Computed values

HCOO adsorbed on Ru(0001) precovered with 1.3 (EtCp) per nm² (1.59 nm² cell) was studied in r²SCAN+rVV10//rev-vdW-DF2 (remark: the same calculation in rev-vdW-DF2 missed its lab check on clean surfaces), where its formation energy referenced to gas-phase H₂O, CH₄ and H₂ equals 0.63 eV.